First-principles data

| crystal | functional | remark | distance to the nearest Al atom (at its lowest site) [Å] | height above the clean surface's outermost atom (at its lowest site) [Å] | Bader charge (at its lowest site) [e] | magnitude of its Hirshfeld spin moment (at its lowest site) [μB] |
|---|---|---|---|---|---|---|
| single adsorbed Al atom on Al(111) surface-alloyed with In to 25% of the top layer | r2SCAN+rVV10 | the added element's arrangement is assumed | 2.71 | 0.86 | 0.09 | 0.00 |